DFT results

Formula  System  Theory  Remark  Result
pristine am-InGaZnO4 surface  surface Zn atom (bonded to 3 O, and to P of the adsorbate; 1.6 Å below the adsorbate-free surface's top heavy atom) beside intact adsorbed PH3, θ = 0.86 nm⁻²  HSE06 ΔSCF on r2SCAN+rVV10 geometries  its lab check passed, but had no case like this; one small patch, and a learned potential made the glass  Zn 2p3/2 chemical shift referenced to the substrate's own Zn 2p3/2 line 0.54 eV
α-quartz SiO2  vanadium dopant on a Si site, charge -1, spin 1, about C2 symmetry, nucleus: Si with 4 O at 1.58 to 1.63 Å, 3.16 Å from the atom with the most spin, mean of 2 alike, the lower in isotropic coupling's size of 2 such  HSE06  the isotropic part lacks core polarization  eigenvalue of A(²⁹Si) closest to zero -4.61 MHz; ²⁹Si A-tensor principal component of second-largest magnitude -5.38 MHz; ²⁹Si principal hyperfine coupling constant of largest magnitude -7.23 MHz